| Compound | Space group | System | Functional | Remark | Result |
|---|---|---|---|---|---|
| MgSn₂O₃ | Pnma | - | HSE06 | - | HSE06 BTE lattice thermal conductivity κ_L in the best-conducting direction at room temperature 3.55 W/m-K |
| BaNd₂CuO₅ | Pnma | temperature: 300 | HSE06 | without scattering by spins | HSE06 BTE lattice thermal conductivity κ_L in the best-conducting direction at room temperature 2.25 W/m-K; direction-averaged LTC in the isotopically pure limit at room temperature (phonon BTE at the HSE06 level) 1.96 W/m-K; κ_lat (a axis, 300 K, HSE06 BTE) 1.83 W/m-K; b-axis lattice thermal conductivity at room temperature (HSE06, phonon BTE) 2.25 W/m-K; phonon thermal conductivity along c at room temperature from Boltzmann transport calculations with the HSE06 hybrid functional 1.76 W/m-K |